First-principles data

Zn₂PtPd in Fm3̄m, #225 by r2SCAN → g(EF) 0.35 per eV per atom